First-principles data

Calculations on the MgV$_{2}$O$_{6}$(001) [C2/m]/Si(111) [Fd$\bar{3}$m] heterointerface, coincidence cell 3 with r²SCAN+rVV10 with HSE06 band edges yield a valence band lineup (MgV$_{2}$O$_{6}$ measured from Si) of -2.68 eV and a conduction band lineup (MgV$_{2}$O$_{6}$ measured from Si) of 0.188 eV.
Calculations on monolayer WSeS stacked on monolayer ZrS$_{2}$ with HSE06 with r²SCAN's spin-orbit shift yield a theoretical energy gap of ZrS$_{2}$ of 1.98 eV and a theoretical energy gap of WSeS of 1.90 eV.
With HSE06 with r²SCAN's spin-orbit shift, we obtain for PtTeS on WSTe (remark: unreliable, as it has next to no gap) a theoretical energy gap of WSTe of 1.65 eV and a theoretical energy gap of PtTeS of 1.23 eV.
With r²SCAN+rVV10, we obtain for Pm-3m Pd3Sn(110) on Pnma Ca3SiO(100) (remark: this method failed a lab check: work of separation) a work per unit area to separate the interface into two free surfaces of 2.49 J m-2.